DFT results

* CrTiTaO6 (P42nm): GGA-PBE crystallographic density Dx 6.37 g/cm³, energy relative to competing phases 14 meV per atom, energy of cohesion 6.69 eV per atom
* CuI2Cl (Cm): r²SCAN+rVV10 crystallographic density Dx 4.80 g/cm³, energy relative to competing phases 167 meV per atom, energy of cohesion 2.29 eV per atom
* CrPS4 (No. 12): r²SCAN+rVV10 crystallographic density Dx 2.89 g/cm³, energy relative to competing phases -61 meV per atom, energy of cohesion 3.89 eV per atom [expt.: CrPS4 (C2): density 2.88 g/cm³ (directly measured density)]
* ThNi8Si4B (No. 140): r²SCAN crystallographic density Dx 8.27 g/cm³, energy of cohesion 5.45 eV per atom, DOS at the Fermi level 0.511 per eV per atom
* MgAg3Ga2 (No. 71), NSP calculation: r²SCAN crystallographic density Dx 7.83 g/cm³, energy of cohesion 2.70 eV per atom, DOS at the Fermi level 0.28 per eV per atom
* TaFeB (P-62m): r²SCAN crystallographic density Dx 12.49 g/cm³, energy relative to competing phases 32 meV per atom, energy of cohesion 6.84 eV per atom, DOS at the Fermi level 0.39 per eV per atom
* KSi2O2F5 (No. 5): GGA-PBE crystallographic density Dx 2.16 g/cm³, energy relative to competing phases 28 meV per atom, energy of cohesion 5.21 eV per atom
* antifluorite K2Se: r²SCAN+rVV10 crystallographic density Dx 2.35 g/cm³, energy of cohesion 2.81 eV per atom [expt.: density 2.251 g/cm³ (C1 type), cohesive energy 175 kcal/mol (298 K)]
* BiGaO3 (No. 8): optB86b-vdW crystallographic density Dx 8.25 g/cm³, energy relative to competing phases 9 meV per atom
* Li2TiSiO5 (No. 2): GGA-PBEsol crystallographic density Dx 3.15 g/cm³
* Eu4PBr5 (No. 12): r²SCAN+rVV10 crystallographic density Dx 5.26 g/cm³, energy relative to competing phases 23 meV per atom, energy of cohesion 4.16 eV per atom, DOS at the Fermi level 0.05 per eV per atom
* half-Heusler HfPtGe: r²SCAN crystallographic density Dx 12.82 g/cm³, energy relative to competing phases -243 meV per atom, energy of cohesion 6.38 eV per atom
* Zr3Ti2Sn3 (No. 193): r²SCAN crystallographic density Dx 7.18 g/cm³, energy relative to competing phases -43 meV per atom, energy of cohesion 5.12 eV per atom, DOS at the Fermi level 0.54 per eV per atom
* Cs2Zn3SnSb4 (No. 187): r²SCAN crystallographic density Dx 4.33 g/cm³, energy relative to competing phases 152 meV per atom, energy of cohesion 2.12 eV per atom, DOS at the Fermi level 0.30 per eV per atom
* Li5Co3O8 (No. 166): r²SCAN crystallographic density Dx 4.49 g/cm³, energy relative to competing phases 7 meV per atom, energy of cohesion 4.54 eV per atom, DOS at the Fermi level 0.28 per eV per atom
* BiIrTe (No. 198): r²SCAN+rVV10 crystallographic density Dx 12.56 g/cm³, energy relative to competing phases -96 meV per atom, energy of cohesion 4.51 eV per atom [expt.: BiIrTe (pyrite-type derivative): density 12.79 g/cm³ (298 K, X-ray density)]
* trigonal K2SiH6: r²SCAN crystallographic density Dx 1.69 g/cm³, energy relative to competing phases 18 meV per atom, energy of cohesion 2.50 eV per atom
* LiYSiO4 (Cmcm): r²SCAN crystallographic density Dx 3.79 g/cm³, energy relative to competing phases 65 meV per atom, energy of cohesion 6.31 eV per atom
* Ca5Sb3 (No. 62): r²SCAN+rVV10 crystallographic density Dx 3.82 g/cm³, energy relative to competing phases -37 meV per atom, energy of cohesion 3.63 eV per atom
* CrRuAs (Pnma): GGA-PBE crystallographic density Dx 8.57 g/cm³, energy relative to competing phases 51 meV per atom, energy of cohesion 4.76 eV per atom, DOS at the Fermi level 0.04 per eV per atom
* MgC2 (No. 136): r²SCAN crystallographic density Dx 2.09 g/cm³, energy relative to competing phases 323 meV per atom [expt.: density 2.07 g/cm³ (tetragonal)]
* CuInTe2 (I-42d): r²SCAN crystallographic density Dx 5.94 g/cm³, energy relative to competing phases -31 meV per atom, energy of cohesion 3.07 eV per atom [expt.: density 6.1 g/cm³ (chalcopyrite), cohesive energy 2.78 eV per atom (mass spectrometry)]
* CaAgBi (P63mc): r²SCAN+rVV10 crystallographic density Dx 7.57 g/cm³, energy relative to competing phases -25 meV per atom, energy of cohesion 3.29 eV per atom
* K3Ta3O6(BO3)2 (No. 189): r²SCAN crystallographic density Dx 5.54 g/cm³, energy of cohesion 6.51 eV per atom [expt.: density 5.61 g/cm³ (single crystal, measured density)]
* RaMg2Cl6 (P-31m): r²SCAN+rVV10 crystallographic density Dx 3.23 g/cm³, energy relative to competing phases 37 meV per atom, energy of cohesion 3.90 eV per atom
* GdB2C (No. 51): r²SCAN crystallographic density Dx 6.90 g/cm³, energy relative to competing phases 59 meV per atom, energy of cohesion 6.51 eV per atom, DOS at the Fermi level 0.26 per eV per atom
* calomel (HgCl): r²SCAN+D4 crystallographic density Dx 7.14 g/cm³, energy relative to competing phases -87 meV per atom [expt.: density 7.16 g/cm³ (tetragonal, 298 K)]
* La4Cr2O4I9 (C2/m): r²SCAN+U crystallographic density Dx 4.87 g/cm³, energy relative to competing phases 48 meV per atom
* V3Cl5F (No. 2): r²SCAN+U+rVV10 crystallographic density Dx 3.21 g/cm³, energy relative to competing phases 76 meV per atom
* In4BrCl3 (R3): r²SCAN+rVV10 crystallographic density Dx 4.54 g/cm³, energy of cohesion 2.91 eV per atom
* SrCu2P4 (I4/mmm): r²SCAN crystallographic density Dx 4.36 g/cm³, energy relative to competing phases 85 meV per atom, energy of cohesion 3.76 eV per atom, DOS at the Fermi level 0.25 per eV per atom
* NaHF(BF4) (No. 2): r²SCAN crystallographic density Dx 2.12 g/cm³, energy relative to competing phases 19 meV per atom, energy of cohesion 4.53 eV per atom